Simulation summary

tetragonal Co₂FeMn (P4/mmm, #123); r²SCAN; Mn magnetic moment 3.25 μ_B; Fe magnetic moment 2.96 μ_B; Co magnetic moment 1.74 μ_B
Fe2PtGa (F-43m); r²SCAN; Pt magnetic moment 0.25 μ_B; Ga magnetic moment -0.05 μ_B
cubic MnV₆Si (Pm3̄, #200); r²SCAN; V magnetic moment -0.27 μ_B; Mn magnetic moment 2.24 μ_B
Mn2TaGa (Fm-3m); r²SCAN; Mn magnetic moment 3.13 μ_B; Ta magnetic moment -0.82 μ_B; Ga magnetic moment -0.06 μ_B